Calculated properties

first transition state in the aqueous cleavage of the Sb-O bond of Sb(OH)2-OSb(OH)2 (a cluster model of the native oxide of a III-V compound of Sb) by F⁻, 3 further explicit waters, etchant at 1 mol/L, associative path; at this point: Sb-F forms by ωB97M-V/SMD//B3LYP-D4 → Wiberg bond index (WBI) for the Sb-O bond to the departing group 0.69, partial charge on the central Sb from IAO population analysis 1.59 e, partial charge on the leaving oxygen from intrinsic atomic orbital analysis -1.00 e, Wiberg bond order of the Sb–F bond being formed 0.05
first intermediate in the aqueous cleavage of the Sb-O bond of Sb(OH)2-OSb(OH)2 (a cluster model of the native oxide of a III-V compound of Sb) by HCl, 3 further explicit waters, etchant at 1 mol/L, its parts already together, associative path; at this point: adduct by ωB97M-V/SMD//B3LYP-D4 → Wiberg bond index (WBI) for the Sb-O bond to the departing group 0.60, partial charge on the central Sb from IAO population analysis 1.54 e, partial charge on the leaving oxygen from intrinsic atomic orbital analysis -1.01 e, new-bond Sb–Cl Wiberg index 0.32